First-principles data

According to DFT (PBEsol), Pb3 Se1 Sn2 Te4(100) (I4mm) (slab thickness = 4.5 Å) has a calculated band gap of 0.9 eV.
According to revPBE, TiTaSi4 (F222) has a calculated band gap of 0.0 eV.
According to r²SCAN+rVV10, β-NaFeO2-type lithium indium diselenide(010) (slab thickness = 8.6 Å) has a calculated band gap of 2.2 eV. Experiment gives bulk LiInSe2 (orthorhombic, Pna21) a band gap of 2.86 eV (direct).
At the r2SCAN meta-GGA level, zirconium germanate(100) (C2/m) (slab thickness = 5.6 Å) shows a calculated band gap of 4.2 eV.